Simulation summary

harmonic transition-state theory on optB88-vdW//rev-vdW-DF2 gives the I-transfer step from adsorbed MoO2I2 to the Mo(110) surface, MoO2I2* → MoO2I* + I* (remark: the same calculation in rev-vdW-DF2 missed its lab check on barriers; a bond is so stretched that an adsorbate may be little more than its pieces; it probably has a faster way to split) a log10 of the reverse rate coefficient in s⁻¹ per surface site at 300 °C, for unit coverages of the reacting species of 6.7.
harmonic transition-state theory on RPBE//rev-vdW-DF2 gives the reaction Ru(EtCp)(dmpd)* + H* → Ru(dmpd)* + EtCpH* on Ru(0001) (EtCpH: 1-ethylcyclopentadiene, dmpd: 2,4-dimethylpentadienyl) (remark: the path may rise further; only an estimate, as no saddle converged) a log10 of the reverse rate coefficient in s⁻¹ per surface site at 300 °C, for unit coverages of the reacting species of -4.9.
harmonic transition-state theory on rev-vdW-DF2 predicts that the surface reaction Si2H6(ads) + I(ads) → SiH3SiH2(ads) + HI(ads) on Si-terminated hexagonal MoSi2(10-11) (remark: this method missed its lab check on barriers; a bond is so stretched that an adsorbate may be little more than its pieces; the surface itself rearranges) has a log10 of the reverse rate coefficient in s⁻¹ per surface site at 300 °C, for unit coverages of the reacting species of 5.1.
harmonic transition-state theory on optB88-vdW//rev-vdW-DF2 gives the reaction SiCl2I2* → SiClI2* + Cl* on Si/Ti-terminated C54-TiSi2(131) (axes a < b < c) (remark: the same calculation in rev-vdW-DF2 missed its lab check on barriers; it probably has a faster way to split) a log10 of the reverse rate coefficient in s⁻¹ per surface site at 300 °C, for unit coverages of the reacting species of -0.1 and a reactive sticking coefficient at 300 °C (log10) of 0.0.
harmonic transition-state theory on r2SCAN+rVV10//rev-vdW-DF2 predicts that the reaction HCl* + O* → OH* + Cl* on Al-terminated θ-CuAl2(001) precovered with 13.7 O per nm² (1.46 nm² cell) (remark: the same calculation in rev-vdW-DF2 missed its lab check on clean surfaces' barriers; the surface itself rearranges; the layer rearranges into a lower form than its reference; the layer has a lower arrangement that the search missed; the layer rearranges into a higher form than its reference, and a lower one may exist; may include a further rebuilding of the surface; the path may rise further; only an estimate, as no saddle converged; may be too fast, as any rise to the separated fragments isn't counted) has a log10 of the reverse rate coefficient in s⁻¹ per surface site at 300 °C, for unit coverages of the reacting species of -7.0.